First-principles data

6H-CdI₂ (space group #164), isolated sheet, 4 ML; HSE06+D3(BJ); calculated band gap: 3.2 eV; vs lab value: bulk CdI2 (phase not stated): band gap = 3.1 eV (bulk)
zincblende Si₀.₅Ge₀.₅ (space group #216); PW91; calculated band gap: 0.7 eV; vs lab value: Si0.5Ge0.5 (alloy, amorphous): optical gap = 1.43 eV (film, hydrogenated a-Si,Ge:H, about 50 at.% Ge, magnetron sputtered, Tauc plot)
ZrS₂(001) surface (space group #14), 6.2 Å thick film; HSE06@PBE; calculated band gap: 2.2 eV; vs lab value: bulk ZrS2 (P-3m1): band gap = 1.82 eV
ZrSnS₄ (space group #10), isolated sheet, 2 ML; r²SCANh; calculated band gap: 1.1 eV
BiSbTe₃ (space group #160), isolated sheet, 2 ML; rev-vdW-DF2; calculated band gap: 0.4 eV
Cs2KScV2O8 (space group P3m1); r²SCAN; calculated band gap: 3.5 eV
NbW₃S₅Te₃ (space group #8); r²SCAN+D3(BJ); calculated band gap: 0.0 eV
SrCaTiSnO₆ (space group #47); HSE; calculated band gap: 4.4 eV
ordered Cd₀.₅Zn₀.₅Te(11-20) surface (space group #160), 6.6 Å thick film; HSE06@PBE; calculated band gap: 2.2 eV
Bi₂S₃ (space group #166), isolated sheet, number of layers: 1; r²SCAN+D3(BJ); calculated band gap: 1.4 eV; vs lab value: bulk Bi2S3 (Pnma): band gap = 1.28 eV
CuPt-ordered Ga₀.₅Al₀.₅As(11-20) surface, 4.0 Å thick film; GGA-PBE; calculated band gap: 1.8 eV
VWN2 (space group P-6m2), (11-20) surface, 5.7 Å film; GGA-PBE; calculated band gap: 0.0 eV